DFT results

| Crystal | Symmetry | Case | Theory | Result |
|---|---|---|---|---|
| (10-10)-oriented C3SiV4 surface | P63/mmc | - | r²SCAN | Ead (intact H2O, r2SCAN) -0.74 eV |
| Co2Ga2SnGe | R3m | (01-15) surface, no spin | PBEsol | surface energy per unit area 1.15 J/m2 |
| Ba4C2Hf2O7 | P4/nmm | - | the study of doping limits (r2SCAN, against HSE06's band edges) | p-type pinning level E_pin − E_VBM 3.49 eV |
| (110)-oriented BrPS2Zn4 surface | Pmn21 | - | r²SCAN | ionisation energy 5.94 eV |
| NiSn | C2/m | (31-2) surface, no spin | r²SCAN | surface energy per unit area 1.15 J/m2 |
| As24BeHfMg15P8Si15 | P1 | - | r2SCANh | total magnetic moment per atom 0.00 μ_B/atom |
| Sr2GaAl | R3m | - | r²SCAN | rigidity modulus 16 GPa; Young's modulus 40 GPa |
| Cr22MnO72V | Pm | - | r2SCAN+rVV10 | heat of formation -1.65 eV per atom |